compound & symmetry & method & remark & energy to give off solid S by the RPA [eV per S atom] \\
\hline
Ag3PS4 & Pmn21 & the RPA on a reaction (on r2SCAN's orbitals) & - & 0.46 \\
orthorhombic SiS2 & - & the RPA on a reaction (on r2SCAN's orbitals) & - & 1.16 \\
AgNaS5 & P2/c & the RPA on a reaction (on r2SCAN's orbitals) & - & -0.11 \\
CoAsS & Pmn21 & the RPA on a reaction (on r2SCAN's orbitals) & - & 1.00 \\
chalcopyrite GaCuS2 & I-42d & the RPA on a reaction (on r2SCAN's orbitals) & - & 1.30 \\
monoclinic Cu2SiS3 & Cc & the RPA on a reaction (on r2SCAN's orbitals, with some energies from r2SCAN) & with the correction of another form of a product & 1.08 \\